formula & case & method & remark & result \\
\hline
hydroxylated m-HfO$_2$(-111) (2.3 terminal OH nm⁻², 2.3 bridging OH nm⁻²) & reaction O-H* + O-Si(SiCl3)Cl2* → (O)2Si(SiCl3)Cl* + HCl (later ligand exchange; following O-H* + Si2Cl6 → O-Si(SiCl3)Cl2* + HCl; the grafted Si is bonded to one OH of the surface; SiCl3 = trichlorosilyl), A$_{cell}$ = 1.31 nm² & r2SCAN+rVV10 & a surface group had already gained or lost an atom, unlike in the equation; the saddle covers only part of the step; the starting fragment isn't quite the equation's & TS bond length of the new H-Cl bond 1.54 Å; TS bond length of the scissile O-H bond 1.23 Å; TS bond length of the scissile Si-Cl bond 2.78 Å; lower bound on the imaginary frequency of the transition state 615 cm-1 \\
hydroxylated α-cristobalite SiO$_2$(101) (single silanols, 4.9 OH/nm²) & band of the twist of CH2 bonded to C and O (mixed with the rock of CH3 bonded to C; 3 modes per cell) at the reacting site after the step O-H* + Hf(OEt)4 → O-Hf(OEt)3* + EtOH, 1.6 nm² per periodic cell & r2SCAN+rVV10 & such values missed their lab check in r2SCAN+rVV10; the product may have lower forms & intensity-weighted harmonic frequency ΣI_iω_i/ΣI_i 1302 cm-1; harmonic freq. (deuterated, H → D) 931 cm-1 \\